Computed values

AlN(10-10) with one NH2 on each surface Al atom and one H on each surface N atom, surface N atom (bonded to 3 Al, and to Al of the adsorbate; 1.7 Å below the adsorbate-free surface's top heavy atom) beside the adsorbed product of the step N-AlMeCl* + NH3 → N-AlCl(NH2)* + CH4 (earlier: AlMe2Cl monomer binds at N-H and loses Me as CH4), adsorption density 1.08 nm⁻²
functional: r2SCAN on r2SCAN+rVV10 geometries
remark: the product may have lower forms
N Bader charge (ground state): -2.40 e
atoms-in-molecules (AIM) charge on N with the core vacancy present and its charge counted: -1.77 e

amorphous SiO2 with 4.1 OH per nm², N atom (in C8H26N4Zr; bonded to H, 2 C and Zr; donating an H bond to O; one of 2 alike) of reacted Zr(NMe2)4 (turned into C8H26N4Zr (with H2 from the slab, on O)), coverage 0.69 per nm²
functional: r2SCAN on r2SCAN+rVV10 geometries
remark: one small patch, and a learned potential made the glass; the surface is metastable, as it has a lower form; other products may be lower
N Bader charge (ground state): -1.23 e
atoms-in-molecules (AIM) charge on N with the core vacancy present and its charge counted: -1.21 e
change in adsorbate Bader electron population from the ground state to the core-hole state (overestimates electron transfer): 0.08
initial-state N 1s CLS range over like atoms (max − min): 0.20 eV

amorphous Si3N4 with areal densities of 4.3 × 10¹⁴ NH2/cm² and 4.3 × 10¹⁴ NH/cm², surface N atom (bonded to H and Si, and to C of the adsorbate; 0.4 Å below the adsorbate-free surface's top heavy atom) beside reacted butanal (inserted into a surface Si-N bond), adsorption density 0.86 nm⁻²
functional: r2SCAN on r2SCAN+rVV10 geometries
remark: one small patch, and a learned potential made the glass; the surface is metastable, as it has a lower form; other products may be lower
N Bader charge (ground state): -1.61 e
atoms-in-molecules (AIM) charge on N with the core vacancy present and its charge counted: -1.40 e

SiC (F-43m), N substituting for Si at the (111) coherent twin boundary, twinned by rotation, not reflection, net charge +1
functional: DFT (r2SCAN)
Bader charge of N at the site nearest the fault plane: -0.61 e
d_min(N–X) at the site nearest the fault plane, X = any neighboring atom: 1.682 Å
Bader charge of N far from the fault: -0.61 e
nearest-neighbor distance of N far from the fault: 1.679 Å

pristine Ru(0001), N atom (bonded to 2 C, and to Ru of the surface) of intact adsorbed 1,2,4-triazole, adsorption density 0.99 nm⁻²
functional: r2SCAN on r2SCAN+rVV10 geometries
N Bader charge (ground state): -1.16 e
atoms-in-molecules (AIM) charge on N with the core vacancy present and its charge counted: -1.16 e
change in adsorbate Bader electron population from the ground state to the core-hole state (overestimates electron transfer): 0.83

a-HfO2 with OH coverage of 6.7 nm⁻², N atom (bonded to 2 C and Zr; one of 2 alike) of intact adsorbed ZrCp(NMe2)3, adsorption density 0.84 nm⁻²
functional: r2SCAN on r2SCAN+rVV10 geometries
remark: one small patch, and a learned potential made the glass; a bond of the surface opens
N Bader charge (ground state): -1.25 e
atoms-in-molecules (AIM) charge on N with the core vacancy present and its charge counted: -1.21 e
change in adsorbate Bader electron population from the ground state to the core-hole state (overestimates electron transfer): 0.13

Al2O3(0001) (α phase, clean surface), N atom (bonded to H and 2 C) of intact adsorbed pyrrole, adsorption density 0.73 nm⁻²
functional: r2SCAN on r2SCAN+rVV10 geometries
N Bader charge (ground state): -1.33 e
atoms-in-molecules (AIM) charge on N with the core vacancy present and its charge counted: -1.28 e
change in adsorbate Bader electron population from the ground state to the core-hole state (overestimates electron transfer): 0.12

wurtzite GaN (P63mc), B on Ga's site next to F on N's site, charge +2, atom: N with 1 B at 1.52 Å and 3 Ga at 2.03 to 2.04 Å, 1.5 Å from the defect
functional: DFT (r2SCAN)
net Bader charge on N in the ground state: -1.82 e
defect-induced change in the Bader charge on nitrogen: -0.21 e

bare tetragonal W2N(001), of the β-Mo2N type, surface N atom (bonded to 6 W; 2.3 Å below the surface's top heavy atom; one of 8 alike)
functional: r2SCAN on r2SCAN+rVV10 geometries
remark: the surface is metastable, as it has a lower form
N Bader charge (ground state): -1.63 e
atoms-in-molecules (AIM) charge on N with the core vacancy present and its charge counted: -1.39 e

pristine Mo(110), N atom (in C5H15N2Si; bonded to 2 C and Si) of reacted SiMe2(NMe2)2 (split into C5H15N2Si (on Mo) and CH3 (on Mo)), adsorption density 0.89 nm⁻²
functional: r2SCAN on r2SCAN+rVV10 geometries
remark: other products may be lower
N Bader charge (ground state): -1.54 e